At the CCSD(T)//ωB97X-D3(BJ) level, the gas-phase dissociative ionization e⁻ + La(SMe)3 → La(SMe)2⁺ + SMe + 2 e⁻ (remark: not checked against measurements) shows a thermochemical threshold energy at 0 K of 9.11 eV.